Computed values

Formula & System & Method & Remark & Result \\
\hline
nickel disilicide (110) surface & structure: fluorite (C1), reconstruction: none, vicinal to: (111), terrace termination: full Si-Ni-Si layer, edge termination: lowest in PBEsol energy at mid-range μ, least coordinated atom: Ni (CN 6), composition: stoichiometric & RPBE on rescaled PBEsol geometries & not checked against measurements & WF 4.52 eV \\
amorphous HfO2 with an unpassivated surface & etch step SOCl2(g) → Cl (on 1 Hf) + SOCl (on 1 Hf and 1 O) (SOCl2 breaking its S-Cl bond), 1.19 nm^2 surface supercell & rev-vdW-DF2//r²SCAN+rVV10 & not checked against measurements; one patch of a glass that a learned potential made & activation energy E_a, referenced to the adsorbed state 0.37 eV; saddle-point energy relative to the separated reactants -0.86 eV; activation energy of the reverse reaction 1.49 eV \\